First-principles data

InGa₂Al₂ in P4/mbm, #127 was studied in r2SCAN, where its ε1 at 633 nm equals -58 and its imaginary relative permittivity (2nk) at 633 nm equals 21.

Y₄IrIn₃ in P4/mmm, #123 was studied in r2SCAN, where its ε1 at 633 nm equals 1.4 and its imaginary relative permittivity (2nk) at 633 nm equals 16.

Ag₃Te₂Se in Immm, #71 was studied in r2SCAN, where its ε1 at 633 nm equals -8.8 and its imaginary relative permittivity (2nk) at 633 nm equals 1.3.

Within r2SCAN, Rh₂AuSi in P4/mmm, #123 is found to have an ε1 at 633 nm of -0.45 and an imaginary relative permittivity (2nk) at 633 nm of 22.

Within r2SCAN, Ti₄Ir₃Zn in Fmmm, #69 is found to have an ε1 at 633 nm of 3.4 and an imaginary relative permittivity (2nk) at 633 nm of 23.

Within r2SCAN, Rh₇Pt₂ in P-31m, #162 is found to have an ε1 at 633 nm of -35 and an imaginary relative permittivity (2nk) at 633 nm of 31.

Cu₃MgCo₄O₁₂ in Im-3, #204 was studied in r2SCAN+U, where its ε1 at 633 nm equals 12 and its imaginary relative permittivity (2nk) at 633 nm equals 4.8.

Within r2SCAN, Sr2ZnSi in P21/m is found to have an ε1 at 633 nm of 0.08 and an imaginary relative permittivity (2nk) at 633 nm of 15.